compound, symmetry, functional, wavelength of the reflectance dip [nm], R_min at the reflectivity dip [%]
NaPdH2, P4/mmm, r²SCAN, 660, 50
cubic ScHfCoRu, F-43m, r²SCAN, 430, 46
monoclinic MgAu10, C2/m, r²SCAN, 440, 42
orthorhombic In5SnBi2, Pbam, r2SCAN+rVV10, 570, 80